Relaxed structures from a DFT study of the gas-phase abstraction Ru(CH3)Cp(CO)2 + CH3 → Ru(CH2)Cp(CO)2 + CH4

They can include metastable forms and fragments. Learned potentials proposed many of the starting structures.

The reactants' complex (9 C, 11 H, 2 O and 1 Ru atoms, doublet), relaxed in ωB97X-D3(BJ):
23
pbc="F F F"
Ru -0.406 0.235 0.235
C 0.533 -1.377 -0.775
H -0.011 -1.588 -1.71
H 1.586 -1.19 -1.033
H 0.496 -2.276 -0.139
C -2.556 0.165 -0.417
H -2.88 0.25 -1.453
C -2.401 1.25 0.519
H -2.569 2.305 0.306
C -1.999 0.704 1.762
H -1.803 1.265 2.675
C -1.9 -0.726 1.612
H -1.637 -1.438 2.392
C -2.267 -1.044 0.275
H -2.278 -2.043 -0.16
C 1.118 0.321 1.304
O 2.04 0.359 1.985
C 0.358 1.351 -1.046
O 0.8 2.039 -1.85
C 3.944 0.36 -1.12
H 3.515 1.175 -1.706
H 4.044 0.457 -0.037
H 4.274 -0.554 -1.618
